Calculated properties

According to r2SCAN+rVV10, LaMg2Bi3 in Pmc21 has a ħω_p of 1.03 eV, a root mean square (RMS) electron velocity on the Fermi surface of 3.31 ×10⁵ m/s, a resistivity–mean free path product (ρλ) of 170 ×10⁻¹⁶ Ω m², a lowest Drude plasma frequency of 0.75 eV, a Drude plasma energy (maximum over directions) of 1.39 eV and an electrical resistivity times electron mean free path (ρ·λ) for transport along the best axis of 106 ×10⁻¹⁶ Ω m². According to r2SCAN+U, triclinic CrCuF$_{6}$ in P$\bar{1}$, no. 2 has a volume per atom of 11.7 Å^3/atom. According to r2SCAN+U, trigonal Ba$_{2}$F$_{6}$Mn in P$\bar{3}$m1, no. 164 has an avg. Bader charge (Ba) of 1.72 e, an avg. Bader charge (Mn) of 1.62 e and an avg. Bader charge (F) of -0.85 e. According to r2SCAN, ZrPd12Au6 in R-3 has a calculated band gap of 0.00 eV.